We ran rev-vdW-DF2 on CCHC(C)CHCHCC adsorbed on Ru(0001) precovered with 2.0 CN per nm² (1.02 nm² cell) and found that its nearest-neighbour C_ads–Ru_surf distance is 1.91 angstrom and its longest C–C bond in the adsorbed species is 1.48 angstrom.